First-principles data

Fe4AlSi3 (space group P4/mmm), interstitial Ga by r²SCAN (remark: with one Fe atom pushed out of its site) -> effective volume of one added gallium atom 29.3 Å^3